Computed values

TiZrHfSe<sub>6</sub> [R3, rhombohedral], isolated sheet, 2 layers thick
functional: rev-vdW-DF2
valence band maximum below the vacuum level: 5.56 eV

face-centered cubic nickel, (111) slab, 8.0 Å thick film
functional: DFT (PBEsol)
DOS within ~0.2 eV of E<sub>F</sub>: 1.777 states/eV per atom
spin polarization around the Fermi energy: -81.09 %
largest on-site spin moment: 0.655 μ_B

ZnCdTe<sub>2</sub> [R3m, rhombohedral]
functional: MACE-MPA-0 (machine-learned potential)
ΔE<sub>f</sub>: -0.48 eV atom⁻¹

Ru<sub>3</sub>Al<sub>2</sub>Sc [P-3m1, trigonal]
functional: PET-MAD-S 1.6 (machine-learned potential)
transverse wave speed c<sub>T</sub> in a polycrystalline solid: 3.269 km s⁻¹
θ<sub>D</sub> from elastic constants: 447.5 K

Sn<sub>2</sub>CuCoNb<sub>2</sub> [P3m1, trigonal], (11-20) slab, 6.5 Å thick film
functional: DFT (PBE)
electron work function: 4.52 eV

BiSbSe<sub>2</sub>Te [R3m, rhombohedral], isolated sheet, 3 layers thick
functional: HSE06@PBE
EA: 4.60 eV

HgCdSeTe [R3m, rhombohedral], (11-20) slab, 6.7 Å thick film
functional: DFT (PBEsol)
mean NN distance: 2.650 Å
z<sub>max</sub> − z<sub>min</sub> of the slab's atomic positions: 4.999 Å
smallest interatomic separation: 2.584 Å

BiLiMg [F-43m, cubic], (110) slab, 9.3 Å thick film
functional: DFT (PBE)
remark: doubtful: the cells may differ in a second way, such as a distortion that only some of them made, so their differences needn't come from the stated change
computed lowest direct band-gap energy E<sub>dir</sub>: 0.774 eV
lab value: bulk BiLiMg (antifluorite type, F-43m): band gap = 0.4 eV

WMoAl10 [P312], Zn substituting for Al (site 2 of 5), 1 in 30
functional: PW91
DOS within ~0.4 eV of E<sub>F</sub>: 0.207 states/eV per atom

SnSiO<sub>4</sub> [Cmmm, orthorhombic], neutral silicon antisite on the tin site (Si<sub>Sn</sub>), -1.5% biaxial strain in the (010) plane ({110} in the parent tetragonal cell), 24-atom supercell, referenced to the pure elements
functional: DFT (PBEsol)
remark: doubtful
E<sub>f</sub>: -3.30 eV

HfSeTe [P3m1, trigonal], isolated sheet, 2 layers thick
functional: PBE+D3(BJ)
remark: doubtful
electron work function: 4.84 eV

YScGa4N6 [Cm]
functional: DFT (PBEsol)
direction-averaged optical dielectric constant: 6.234
n<sub>∞</sub> (orientational average): 2.497

cubic GaMo<sub>4</sub>Se<sub>8</sub>
functional: DFT (LDA)
net magnetic moment μ: 0.00 μB/atom

In3Ga9Te2SeS9 [P31m]
functional: r2SCAN+rVV10
computed largest energy gap near the Fermi level: 1.266 eV
computed HOMO-LUMO gap: 1.266 eV

cobalt metal [Fd-3m, cubic], (001) slab, 4.3 Å thick film
functional: DFT (PBEsol)
electron work function: 4.36 eV
lab value: Co (phase not stated): work function = 5 eV (typical literature value)

WNbSe<sub>4</sub> [C2/m, monoclinic], isolated sheet, thickness 1 layer
functional: DFT (LDA)
electron work function: 5.63 eV

Sn4Ge2SeTe5 [P3m1], In substituting for Sn (site 1 of 4), 1 in 12
functional: r2SCANh
remark: doubtful
net spin magnetic moment per cell: 0.492 μ_B
largest on-site spin moment: 0.052 μ_B

B1 scandium(III) nitride
functional: DFT (PBE)
a-axis lattice constant: 4.518 Å
mass per unit volume: 4.247 g/cm³
mean NN distance: 2.259 Å
smallest interatomic separation: 2.259 Å
lab value: a = 4.505 Å (NaCl type), density = 4.21 g/cm³ (B1)

SnTiPb<sub>2</sub>O<sub>6</sub> [Amm2, orthorhombic]
functional: DFT (PBE)
remark: doubtful
harmonic average of the effective mass of holes over crystal directions: 0.712 m_e

V<sub>3</sub>Al<sub>3</sub>N<sub>8</sub> [R3, rhombohedral], carbon-on-nitrogen substitution (C<sub>N</sub>) (next to 3 Al), 12.5% C doping
functional: PBEsol+U
net spin magnetic moment per cell: 1 μ_B
largest on-site spin moment: 0.294 μ_B

Ga2TeSe [P3m1], sheet, 2 layers
functional: PBE+D3
EA: 3.93 eV

Ag<sub>3</sub>Tl [Fm-3m, cubic]
functional: PBE+D3(BJ)
computed band gap E<sub>g</sub>: 0.00 eV

WTiO<sub>5</sub> [Pmn2<sub>1</sub>, orthorhombic], (100) slab, 5.7 Å thick film
functional: DFT (PBE)
surface energy: 0.57 J/m²

Lu2Al2GeSi [Imm2], (100) surface, 5.9 Å film
functional: DFT (PBEsol)
remark: doubtful: the cell's symmetry or starting geometry may have kept it from a lower structure
mean NN distance: 2.626 Å
z<sub>max</sub> − z<sub>min</sub> of the slab's atomic positions: 4.772 Å
smallest interatomic separation: 2.423 Å

ZnK4P2 [R-3m, rhombohedral], neutral missing zinc atom (VZn), 28-atom supercell, referenced to the pure elements
functional: DFT (r2SCAN)
remark: doubtful: it includes the strain energy of another functional's geometry
E<sub>f</sub>: 3.08 eV

NbTiHfN<sub>3</sub> [I4mm, tetragonal], neutral niobium antisite on the titanium site (Nb<sub>Ti</sub>), 30-atom simulation cell, with respect to the elemental phases
functional: DFT (PBEsol)
E<sub>f</sub>: 1.32 eV

W4Re [C2/m], (100) surface, 12.9 Å film
functional: EAM (force field)
surface energy: 2.92 J/m²

barium carbonate [Pnma, orthorhombic], (001) slab, 4.4 Å thick film
functional: PET-OMat-S+D3(BJ) (machine-learned potential)
surface energy: 0.57 J/m²

rock-salt cadmium(II) selenide, (001) slab, 17.2 Å thick film
functional: PW91
remark: doubtful
DOS within ~0.2 eV of E<sub>F</sub>: 0.199 states/eV per atom

AlGa2P3 [I-4m2], neutral P vacancy (next to 2 Al and 2 Ga), 30-atom cell, from the pure elements
functional: DFT (PBEsol)
E<sub>f</sub>: 3.78 eV

wurtzite MgTe [P63mc], (10-10) surface, 15.8 Å film
functional: HSE06@PBE
computed band gap E<sub>g</sub>: 3.27 eV
lab value: bulk MgTe (β, wurtzite, P63mc): band gap = 3.49 eV (direct)

antifluorite dilithium oxide, (111) slab, 16.0 Å thick film
functional: rigid-ion Morse (force field)
surface energy: 0.65 J/m²